Calculated properties

According to PBEsol+DMFT, Cu2YBiO6 in R3, rhombohedral has a theoretical band gap of 0.00 eV.
At the DFT-r2SCAN level, InGaAlVAs4 in Pm, monoclinic (under uniaxial strain of +0.8% in the [100] direction) shows a distance from As to its farthest first-shell neighbor of 2.629 angstrom and a ⟨ε⊥⟩ of -0.210 %.